{"compound": "Y4CdPdAg2", "space_group": "P4/nmm", "system": "2 + 2 superlattice", "method": "optB88-vdW", "calculated E_gap [eV]": 0.00}
{"compound": "LaIr2AsSi", "space_group": "I4mm", "method": "HSE06", "calculated E_gap [eV]": 0.00}
{"compound": "MoWN4", "space_group": "P-6m2", "system": "2 + 2 superlattice", "method": "HSE06", "calculated E_gap [eV]": 1.30}
{"compound": "MgLa2CoCd", "space_group": "P4/mmm", "method": "mBEEF", "calculated E_gap [eV]": 0.00}
{"compound": "SrMgPF", "space_group": "P4/nmm", "method": "DD-r2SCANH", "calculated E_gap [eV]": 3.05}
{"compound": "Hg2SnGeP4", "space_group": "I-4", "method": "vdW-DF2", "calculated E_gap [eV]": 0.00}
{"compound": "Ba2HFI2", "space_group": "P-4m2", "system": "1 + 1 superlattice", "method": "GLLB-SC", "calculated E_gap [eV]": 6.30}
{"compound": "CaNi2GeSi", "space_group": "P4/nmm", "method": "optB86b-vdW", "calculated E_gap [eV]": 0.00}
{"compound": "calcium bromide chloride", "space_group": "P-421m", "system": "2 + 2 superlattice", "method": "HSE06@PBE", "calculated E_gap [eV]": 6.28}
{"compound": "In2SeS", "space_group": "P4/nmm", "system": "2 + 2 superlattice", "method": "GGA-PBEsol", "calculated E_gap [eV]": 0.00}
{"compound": "Cs2BaSrSb2", "space_group": "Pmma", "system": "2 + 2 superlattice", "method": "HSE06", "calculated E_gap [eV]": 1.65}
{"compound": "Hf3Te2Se", "space_group": "R32", "method": "optB88-vdW", "calculated E_gap [eV]": 0.00}
{"compound": "CdHgSn2Se2", "space_group": "Pmma", "system": "2 + 2 superlattice", "method": "r²SCAN", "calculated E_gap [eV]": 0.00}
{"compound": "Mo2RhCu5", "space_group": "Amm2", "method": "r²SCAN", "calculated E_gap [eV]": 0.00}
{"compound": "hcp yttrium", "experiment": "band gap 0 eV (α, a metal, no gap)", "method": "HSE06", "calculated E_gap [eV]": 0.00}
{"compound": "TiNbC", "space_group": "P3m1", "system": "1 + 1 superlattice", "method": "optB88-vdW", "calculated E_gap [eV]": 0.00}
{"compound": "InGa3P2As2", "space_group": "P-4m2", "method": "rMS-RPBEl", "calculated E_gap [eV]": 0.92}
{"compound": "FePt4Pd3", "space_group": "I4/mmm", "method": "PBEsol+DMFT", "calculated E_gap [eV]": 0.00}